First-principles data

- K$_2$Mg$_3$SiP$_4$ (C222, orthorhombic): GW (G0W0 from HSE06) calculated energy gap 2.61 eV